Computed values

Calculations on wurtzite-structure AlN containing 8.33 at.% calcium and 8.33 at.% titanium relative to total cations (relaxed lattice parameters and positions (zero stress), one Al40Ca4Ti4N48 SQS, no configurational averaging) with PBEsol yield a longitudinal acoustic velocity along c (open circuit) of 9.56 km/s. Calculations on wurtzite-structure GaN containing 16.7 at.% zinc and 16.7 at.% zirconium relative to total cations ((0001) thin film under -2% biaxial strain, one quasirandom Ga32Zn8Zr8N48 supercell) with r²SCAN+rVV10 (remark: not checked against measurements) yield a longitudinal acoustic velocity along c (open circuit) of 7.27 km/s. With r²SCAN, we obtain for wz-ZnO with a cation-site Mg concentration of 66.7% ((0001) thin film under +1% biaxial strain, one quasirandom Mg32Zn16O48 supercell) (remark: not checked against measurements) a longitudinal acoustic velocity along c (open circuit) of 7.07 km/s. Calculations on wz-AlN with a cation-site Gd concentration of 41.7% (relaxed lattice parameters and positions (zero stress), one Al28Gd20N48 SQS, no configurational averaging) with HSE06 yield a longitudinal acoustic velocity along c (open circuit) of 6.28 km/s. Calculations on wurtzite GaN doped with Mg on 18.8% of cation sites and charge-compensated by vacancies on 6.25% of the N sites (relaxed lattice parameters and positions (zero stress), one Ga39Mg9N45 SQS, no configurational averaging) with PBEsol (remark: not checked against measurements) yield a longitudinal acoustic velocity along c (open circuit) of 7.43 km/s. With PBEsol, we obtain for wurtzite-structure GaN containing 8.33 at.% calcium and 8.33 at.% hafnium relative to total cations ((0001) thin film under -2% biaxial strain, one quasirandom Ga40Ca4Hf4N48 supercell) (remark: not checked against measurements) a longitudinal acoustic velocity along c (open circuit) of 7.14 km/s. Calculations on wurtzite-structure Al0.75Sc0.25N containing 8.33 at.% calcium and 8.33 at.% zirconium relative to total cations (relaxed lattice parameters and positions (zero stress), one Al28Sc12Zr4Ca4N48 SQS, no configurational averaging) with r²SCAN+rVV10 yield a longitudinal acoustic velocity along c (open circuit) of 8.27 km/s. Calculations on In-doped wurtzite AlN with In on 25% of cation sites, filling adjacent (0001) planes one after another (fully relaxed Al36In12N48 supercell) with LDA yield a longitudinal acoustic velocity along c (open circuit) of 9.14 km/s. Calculations on wz-ZnO with a cation-site Be concentration of 25% ((0001) thin film under 0% biaxial strain, one quasirandom Zn36Be12O48 supercell) with LDA (remark: not checked against measurements) yield a longitudinal acoustic velocity along c (open circuit) of 7.12 km/s. Calculations on wurtzite-structure AlN containing 16.7 at.% magnesium and 16.7 at.% germanium relative to total cations (relaxed lattice parameters and positions (zero stress), one Al32Mg8Ge8N48 SQS, no configurational averaging) with PBEsol yield a longitudinal acoustic velocity along c (open circuit) of 9.62 km/s. Calculations on wurtzite AlN with Mg on 12.5% of the cation sites and Si on 12.5% of the cation sites (stress-free, one quasi-random Al36Mg6Si6N48 cell) with PBEsol yield a longitudinal acoustic velocity along c (open circuit) of 10.47 km/s. Calculations on Y-doped wurtzite AlN with Y on 8.33% of cation sites, filling adjacent (0001) planes one after another (fully relaxed Al44Y4N48 supercell) with PBEsol yield a longitudinal acoustic velocity along c (open circuit) of 9.79 km/s. With r²SCAN+rVV10, we obtain for wurtzite GaN with Mg on 33.3% of the cation sites and Nb on 16.7% of the cation sites (stress-free, one quasi-random Ga24Mg16Nb8N48 cell) (remark: not checked against measurements) a longitudinal acoustic velocity along c (open circuit) of 6.80 km/s. Calculations on wurtzite GaN with Be on 16.7% of the cation sites and Si on 16.7% of the cation sites (stress-free, one quasi-random Ga32Be8Si8N48 cell) with LDA (remark: not checked against measurements) yield a longitudinal acoustic velocity along c (open circuit) of 8.82 km/s. Calculations on wz-Al0.83Sc0.17N with a cation-site La concentration of 8.33% (relaxed lattice parameters and positions (zero stress), one Al36Sc8La4N48 SQS, no configurational averaging) with PBEsol yield a longitudinal acoustic velocity along c (open circuit) of 8.46 km/s. Calculations on wurtzite-structure AlN containing 12.5 at.% magnesium and 12.5 at.% tin relative to total cations (relaxed lattice parameters and positions (zero stress), one Al36Mg6Sn6N48 SQS, no configurational averaging) with PBEsol yield a longitudinal acoustic velocity along c (open circuit) of 9.16 km/s. Calculations on wurtzite Al0.67Sc0.33N:Hf with 12.5% cation-site substitution and 4.17% of cation sites vacant for charge compensation (relaxed lattice parameters and positions (zero stress), one Al24Sc16Hf6N48 SQS, no configurational averaging) with r²SCAN+rVV10 yield a longitudinal acoustic velocity along c (open circuit) of 7.25 km/s. Calculations on wurtzite AlN with Sc on 8.33% of the cation sites ((0001) film at +1% biaxial strain, one quasi-random Al44Sc4N48 cell) with PBEsol (remark: not checked against measurements) yield a longitudinal acoustic velocity along c (open circuit) of 9.91 km/s. Calculations on wz-GaN with a cation-site B concentration of 16.7% ((0001) thin film under -3% biaxial strain, one quasirandom Ga40B8N48 supercell) with r²SCAN+rVV10 (remark: not checked against measurements) yield a longitudinal acoustic velocity along c (open circuit) of 8.64 km/s. Calculations on wz-AlN with a cation-site Sc concentration of 41.7% (relaxed lattice parameters and positions (zero stress), one Al28Sc20N48 SQS, no configurational averaging) with r²SCAN yield a longitudinal acoustic velocity along c (open circuit) of 8.32 km/s. With r²SCAN+rVV10, we obtain for wurtzite-structure GaN containing 12.5 at.% lithium and 12.5 at.% tantalum relative to total cations (relaxed lattice parameters and positions (zero stress), one Ga36Li6Ta6N48 SQS, no configurational averaging) (remark: not checked against measurements) a longitudinal acoustic velocity along c (open circuit) of 5.96 km/s. With HSE06, we obtain for wurtzite AlN with Sc on 27.1% of the cation sites (stress-free, one quasi-random Al35Sc13N48 cell) a longitudinal acoustic velocity along c (open circuit) of 9.25 km/s. Calculations on wurtzite GaN with charge-compensating vacancies on 2.08% of cation sites and 2.08% of N sites (fully relaxed Ga47N47 supercell) with LDA (remark: not checked against measurements; the gap is narrow, which makes responses unsure) yield a longitudinal acoustic velocity along c (open circuit) of 7.81 km/s. With PBEsol, we obtain for wurtzite Al0.75Sc0.25N with Mg on 12.5% of the cation sites and compensating vacancies on 4.17% of the N sites (stress-free, one quasi-random Al30Sc12Mg6N46 cell) a longitudinal acoustic velocity along c (open circuit) of 8.24 km/s.